Simulation summary

Calculations on Al₄CO₄ [I-4, no. 82] with HSE06 yield a theoretical bandgap of 4.51 eV.

With GW (G0W0@PBEsol), we obtain for SrK₂O₂ [C2/m, no. 12] a theoretical bandgap of 1.15 eV.

Calculations on LiZrRhSn [F-43m, no. 216] ((001) biaxial strain, ε_∥ = -2.25%, ε_⊥ = 0) with evGW@r2SCAN yield a theoretical bandgap of 1.81 eV.

Calculations on WAl [P4/mmm, no. 123] with HSEsol yield a theoretical bandgap of 0.00 eV.

Calculations on InAgSe₂ [P2/m, no. 10] (cell parameters taken from YAgSe₂) with LAK yield a theoretical bandgap of 0.42 eV. Experimentally, unstrained InAgSe2 (I-42d) has a band gap of 1.18 eV.

Calculations on Be₄CdS₅ [I-4m2, no. 119] with MN15-L yield a theoretical bandgap of 3.36 eV.

With HSE06, we obtain for Ge₂TiF₈ [C2/m, no. 12] a theoretical bandgap of 3.83 eV.

With AM05, we obtain for NiRhAl₂ [P4/mmm, no. 123] a theoretical bandgap of 0.00 eV.

Calculations on ordered CdSe₀.₂₅Te₀.₇₅ [Amm2, no. 38] with HSE06 yield a theoretical bandgap of 1.22 eV.

With optB88-vdW, we obtain for Ti₄SnS₅Se₅ [P3m1, no. 156] a theoretical bandgap of 0.00 eV.

With HISS, we obtain for CaAg₃Ga₂ [Cmmm, no. 65] (-2% equibiaxial strain in (001)) a theoretical bandgap of 0.00 eV.

With PBEsol, we obtain for Li₅AgSb₂O₈ [P-4, no. 81] a theoretical bandgap of 0.47 eV.

With HISS, we obtain for MgScSi₂ [P4/mmm, no. 123] (cell parameters taken from MgScGe₂) a theoretical bandgap of 0.00 eV.

Calculations on RbRhSe₂ [R3m, no. 160] with HSE06 yield a theoretical bandgap of 1.83 eV.

With LDA, we obtain for Pb2SiGe3 [Cm] (at 2 GPa) a theoretical bandgap of 0.00 eV.

Calculations on PNO₂F₆ [C2/m, no. 12] (at 2 gigapascals) with LDA yield a theoretical bandgap of 3.99 eV.